DFT results

## Hf$_2$Zr$_2$CN$_3$ (P$\bar{3}$m1, No. 164)
optB86b-vdW results
formation energy: -1.7 eV per atom

## intermetallic MgTaIr$_2$ (Pmmm, No. 47)
r2SCAN results
formation energy: -0.6 eV per atom

## Ag$_2$MgSiO$_4$ (I$\bar{4}$2m, No. 121)
r2SCAN+rVV10 results
formation energy: -1.9 eV per atom

## intermetallic NbCuZn (P$\bar{6}$m2, No. 187)
PBEsol results
formation energy: 0.0 eV per atom

## strontium copper bismuth fluoride (SrCuBiF) (P4/nmm, No. 129)
MS-PBEl results
formation energy: -1.6 eV per atom

## KAsF6 (R-3)
RPA@r2SCAN results
formation energy: -2.6 eV per atom

## calcium titanium platinum oxide (Ca$_2$TiPtO$_6$) (I4/m, No. 87)
HSE06 results
formation energy: -2.4 eV per atom

## KGaS2 (I4/mcm)
PBEsol results
formation energy: -1.0 eV per atom

## BiSb3SSeTe4 (Cm)
r2SCAN+D3(BJ) results
formation energy: -0.2 eV per atom

## PbSn$_3$Se$_2$S$_2$ (Cmmm, No. 65)
LDA results
formation energy: -0.5 eV per atom

## RbCaSbBr$_6$ (P312, No. 149)
r2SCAN+D3(BJ) results
remark: doubtful: it includes the strain energy of another functional's geometry
formation energy: -1.7 eV per atom

## ordered Mg$_{0.5}$Cd$_{0.5}$S (I$\bar{4}$2d, No. 122)
MACE-MPA-0 (machine-learned potential) results
formation energy: -1.0 eV per atom

## vanadium molybdenum selenide (VMoSe$_4$) (P$\bar{6}$m2, No. 187)
LDA results
remark: doubtful
formation energy: -0.7 eV per atom

## TlIn$_4$Cl$_2$Br$_3$ (C2/m, No. 12)
r2SCAN+rVV10 results
formation energy: -0.9 eV per atom

## ordered In$_{0.2}$Al$_{0.8}$P (Imm2, No. 44)
PBEsol results
formation energy: -0.5 eV per atom

## titanium nickel arsenide (Ti$_6$NiAs$_2$) (P$\bar{6}$2m, No. 189)
HSE06 results
formation energy: -0.8 eV per atom